Computed values

1. Re substituting for Mo at the Σ9 (114)[1-10] symmetric tilt grain boundary in bcc Mo, one Re atom per 0.21 nm² of boundary, pulled along its normal at 0 K with the lateral lattice held, 36-site bicrystal 4.5 Å across at its narrowest with boundaries 14 Å apart: r2SCAN mean lateral stress (at the highest normal stress, tension positive) 17.2 GPa, shear stress on the boundary plane (at the highest normal stress) 0.0 GPa
2. interstitially B-doped Σ3 (111)[1-10] symmetric tilt GB in bcc W, one B atom per 0.17 nm² of boundary, pulled along its normal at 0 K with the lateral lattice held, 30-site bicrystal 4.5 Å across at its narrowest with boundaries 14 Å apart: r2SCAN mean lateral stress (at the highest normal stress, tension positive) 24.9 GPa, shear stress on the boundary plane (at the highest normal stress) 0.0 GPa